DFT results

Q: What does r2SCAN meta-GGA give for barium at the yttrium position in β-yttrium pyrosilicate (1 in 6)?
A: The lattice parameter a is 6.975 angstrom, the lattice constant b is 9.206 angstrom, the unit-cell parameter c is 4.721 angstrom, the average distance from the dopant site to its 6 nearest neighbors is 2.685 angstrom and the relative change in volume per atom is 3.741 %.

Q: What does HSE06 hybrid DFT give for Mg2CuAl (P4mm, No. 99)?
A: The N(E) within ~0.4 eV of E_F is 0.268 states/eV per atom.

Task: estimate the r2SCAN+SOC result for lead at the aluminum position in Ga3AlBAs5 (Imm2, No. 44) (1 in 5) (remark: doubtful: it includes the strain energy of another functional's geometry).
Answer: substitutional energy 2.60 eV

Task: estimate the HSE06 hybrid DFT result for Mg2Cd2Se3Te(11-20) surface (R3m, No. 160) (4.3 Å film).
Answer: computed minimum vertical band gap 3.334 eV

Q: What does rev-vdW-DF2 give for a 2D slab of SrMg2I6 (C2/m, No. 12) (1 layer)?
A: The conduction band minimum below the vacuum level is 3.08 eV.

Q: What does DFT (PBEsol) give for monteponite (cadmium(II) oxide)?
A: The N(E) within ~0.4 eV of E_F is 0.270 states/eV per atom.

Q: What does PBEsol+DMFT give for FeAg3C6N6 (P-31m, No. 162)?
A: The largest persistent d-electron local moment in the paramagnet is 0.881 Bohr magnetons and the maximum short-time (τ = 0) d-shell moment is 1.637 Bohr magnetons.

Q: What does DFT (PBEsol) give for Pb3SeTe2(100) surface (P4/nmm, No. 129) (11.3 Å film) (remark: doubtful)?
A: The surface formation energy is 0.35 J m⁻².

Q: What does DFT (PBEsol) give for the (110) surface of SrPt2In3 (Cmcm) (20.2 Å film)?
A: The vacuum work function is 2.49 eV.

Task: estimate the HSE06 hybrid DFT result for Al2VO5(001) surface (Cmcm, No. 63) (9.6 Å film).
Answer: ionization potential 7.38 eV

Q: What does HSE06 hybrid DFT give for Al3B2As5 (Cm, No. 8)?
A: The computed max. energy gap near E_F is 1.405 eV and the computed energy separation between the highest filled and lowest empty states is 1.405 eV.

Q: What does HSE06 hybrid DFT give for Co2Pt6Cu5Ni3 (C2)?
A: The computed energy band gap is 0.00 eV.

Task: estimate the rVV10 result for a 2D slab of WMoS4 (Cmm2, No. 35) (3 layers).
Answer: cleavage energy 0.46 J m⁻²

Task: estimate the HSE06 hybrid DFT result for MnCo8(001) surface (I4/mmm, No. 139) (6.9 Å film) (remark: doubtful: the cells may be in different spin or electronic states, so their differences needn't come from the stated change).
Answer: N(E) within ~0.2 eV of E_F 0.213 states/eV per atom, spin polarization near E_F -0.32 % and largest atomic spin magnetic moment 4.226 Bohr magnetons

Task: estimate the DFT (PBEsol) result for Zr5TiC6(100) surface (C2/m, No. 12) (6.9 Å film).
Answer: computed energy band gap 0.00 eV

Task: estimate the rSCAN result for NaRhS2 (P-3m1).
Answer: conduction-band effective mass 0.40 m_0

Q: What does HISS give for Hf4TiZn5(101) surface (P4/mmm, No. 123) (9.5 Å film)?
A: The computed energy band gap is 0.00 eV.

Q: What does DFT (PBEsol) give for sulfur at the phosphorus position in BaPd2PSb (Fmmm, No. 69) (1 in 6)?
A: The substitutional energy is -0.42 eV.

Q: What does r2SCAN+rVV10+SOC give for NaRaIrH6(110) surface (F-43m, No. 216) (11.2 Å film)?
A: The ionization potential is 4.33 eV.

Task: estimate the MACE-MPA-0 (machine-learned potential) result for Hf substituting for La in SrLa2S2F4 (I4/mmm) (1 in 10).
Answer: substitutional energy 3.44 eV

Task: estimate the r2SCAN meta-GGA result for a neutral yttrium vacancy defect (next to 3 Si and 3 Te) in Y6Si2SbTe3 (P-1, No. 2) (36-atom cell).
Answer: N(E) within ~0.4 eV of E_F 0.236 states/eV per atom

Q: What does DFT-LDA give for BaGa2Al4 (Cmmm, No. 65)?
A: The formation energy per atom is -0.25 eV/atom.

Q: What does SOGGA give for the (10-10) surface of Ga6P5As (P31m) (17.4 Å film)?
A: The computed minimum vertical band gap is 1.431 eV.

Q: What does DFT (PBEsol) give for Ti3FeCoIr (I4/mmm, No. 139)?
A: The magnetization M is 0.26 μB/atom.